First-principles data

Zn3HgTe4 (Pm), neutral Te-site vacancy (site 3 of 4), 32-site supercell, all Δμ = 0 relative to the elemental phases | GAM (remark: doubtful: it includes the strain energy of another functional's geometry) | formation energy: 0.76 eV
Zr3Ti2NbN6 (P3m1) | r²SCAN | DOS within ~0.4 eV of EF: 0.383 states/eV per atom
ScInN2 (Pmc21), (010) surface, 12.2 Å film | r²SCAN | VBM depth below vacuum: 5.32 eV
Hf2S3 (R-3), (11-20) surface, 9.1 Å film | PBEsol | E_vac − EF: 4.66 eV
InAl3O4 (Amm2) | MACE-MPA-0+D3(BJ) (machine-learned potential) (remark: doubtful: the cell is unstable against strain in DFT) | bulk elastic modulus: 125 GPa
HfVF6 (Fm-3m), Nb substituting for V, 1 in 4 | PBEsol | substitution energy E_sub: 2.10 eV
AlCoNbLi (F-43m) | DD-RSH-CAM | calculated maximum bandgap in the neighbourhood of the Fermi energy: 0.548 eV | calculated HOMO-LUMO gap: 0.548 eV
AlAu2Ca(100) slab (Pnma), slab thickness = 3.7 Å | r²SCAN | surface energy: 1.01 J m-2